Calculated properties

Cl–H bond cleavage in adsorbed HCl on Ru(0001), leaving Cl* and H* was studied in optB88-vdW//rev-vdW-DF2 (remark: not checked against measurements), where its surface reaction energy ΔE, each adsorbate in its own cell equals -1.92 eV. the reaction CH3CHCH* → CH3CHC* + H* on Al-terminated θ-CuAl2(001) was studied in r2SCAN+rVV10//rev-vdW-DF2 (remark: not checked against measurements), where its surface reaction energy ΔE, each adsorbate in its own cell equals 0.82 eV. H* + BCl* → B* + HCl* on Mo(110) was studied in RPBE//rev-vdW-DF2 (remark: not checked against measurements), where its surface reaction energy ΔE, each adsorbate in its own cell equals 1.83 eV. The reaction O-H* + O-HfBr3* → (O)2HfBr2* + HBr (later ligand exchange; following O-H* + HfBr4 → O-HfBr3* + HBr; the grafted Hf is bonded to two O and one OH of the surface) on hydroxylated monoclinic HfO2(-111), with 2.3 terminal OH and 2.3 bridging OH per nm² (1.31 nm² cell) was studied in ωB97M-V//r2SCAN+rVV10 (remark: not checked against measurements; other bonds change too), where its ΔE_rxn (separated products) equals 2.68 eV, its ΔE(ads. products), pre-desorption reaction energy equals 2.16 eV and its desorption energy of the gaseous product equals 0.51 eV. The reaction EtI → I* + C2H5* (EtI = iodoethane) on bare Cu(111) (0.88 nm² cell) was studied in r2SCAN+rVV10 (remark: not checked against measurements), where its reaction energy with the products still adsorbed, referenced to the separated reactants equals -1.85 eV. The reaction [C4H10O3P]* + Ru(dmbd)(CO)3 → [C4H10O3P]Ru(dmbd)(CO)2* + CO (Ru(dmbd)(CO)3 = tricarbonyl(2,3-dimethylbutadiene)ruthenium) at a full inhibitor layer of butylphosphonic acid (bound by BuPO3H2 + OH* → PC4H10O3* + H2O; 3.4 per nm²) on amorphous SiO2 with 4.1 OH per nm² (1.45 nm² cell) was studied in HSE06-D3(BJ)//r2SCAN+rVV10 (remark: not checked against measurements; one patch of a glass that a learned potential made; the slab has a lower form), where its reaction energy with the products still adsorbed, referenced to the separated reactants equals 0.66 eV and its reaction energy including product desorption, relative to the separated reactants equals 0.82 eV. the reaction Co(CH3N(CH2)CH2CH2N(CH3)CH3)Cl2* → CoCl2* + CH3N(CH2)CH2CH2N(CH3)CH3* on Al/Co-terminated CoAl(110) was studied in r2SCAN+rVV10//rev-vdW-DF2 (remark: this method puts whole depositions too far uphill; the energy of spin polarization is rev-vdW-DF2's; the slab's lower magnetic state isn't used), where its surface reaction energy ΔE, each adsorbate in its own cell equals 0.01 eV. Within RPBE//rev-vdW-DF2, the bond scission of adsorbed CH3C(C)OH that gives CH3C(C)O* and H* on iridium (111) (remark: not checked against measurements) is found to have a surface reaction energy ΔE, each adsorbate in its own cell of 0.08 eV. Within optB88-vdW//rev-vdW-DF2, the reaction CHCC* → CH* + C2* on Mo/Si-terminated tetragonal MoSi2(110) (remark: not checked against measurements) is found to have a surface reaction energy ΔE, each adsorbate in its own cell of -0.85 eV. decomposition of adsorbed WO(OH)Cl2 to adsorbed WOCl2 and adsorbed OH on the W(110) surface was studied in r2SCAN+rVV10//rev-vdW-DF2 (remark: this method puts whole depositions too far uphill), where its surface reaction energy ΔE, each adsorbate in its own cell equals -0.24 eV. Within HSE06-D3(BJ)//r2SCAN+rVV10, the etch step (*Si)2SiCl2 → the surface without it + SiCl2(g) (SiCl2 leaving; once the site has reacted with 1 HCl) on Si(111) with one H bonded to every outermost Si atom (simulation cell with a 1.15 nm² cross-section parallel to the surface) (remark: not checked against measurements) is found to have a reaction energy with the adsorbed products as the final state of 2.75 eV. Within r2SCAN+rVV10//rev-vdW-DF2, the carbon-depositing step COH* → OH* + C* on the (111) face of rhodium (remark: not checked against measurements; the slab's lower magnetic state isn't used) is found to have a surface reaction energy ΔE, each adsorbate in its own cell of 0.31 eV. The reaction WCl5 → WCl4* + Cl* at a full inhibitor layer of acetylacetone (enol) (bound by Hacac → C5H7O2* + ½ H2; 3.4 per nm²), less one molecule per cell, on clean (100) surface of TiN (cell footprint 1.78 nm²) was studied in r2SCAN+rVV10 (remark: not checked against measurements), where its reaction energy with the products still adsorbed, referenced to the separated reactants equals -4.22 eV. Within rev-vdW-DF2, the elementary step *ScI3 → *ScI2 + *I over Sc/Si-terminated ScSi(010) (lattice parameters ordered c < a < b) (remark: this method puts whole depositions too far uphill; the program warned about an electronic state) is found to have a surface reaction energy ΔE, each adsorbate in its own cell of 0.47 eV. Within rev-vdW-DF2, dissociation of adsorbed COOH into CO2* and H* on Si-terminated C54 TiSi2(111) (remark: not checked against measurements) is found to have a surface reaction energy ΔE, each adsorbate in its own cell of -0.18 eV. Within ωB97M-V//r2SCAN+rVV10, the reaction N-H* + HfCp2Cl2 → N-Hf(C5H5)Cl2* + CpH (HfCp2Cl2 = dichlorobis(cyclopentadienyl)hafnium) on amorphous Si3N4 with 4.3×10¹⁴ cm⁻² NH2 and 4.3×10¹⁴ cm⁻² NH (cell footprint 1.16 nm²) (remark: not checked against measurements; its edge-sharing tetrahedra may be unusually reactive; one patch of a glass that a learned potential made; the slab has a lower form) is found to have a reaction energy with the products still adsorbed, referenced to the separated reactants of 0.09 eV, a reaction energy including product desorption, relative to the separated reactants of 0.64 eV, an E(separated products) − E(separated reactants), with the surface annealed of 0.07 eV and a desorption energy of the gaseous by-product of 0.54 eV.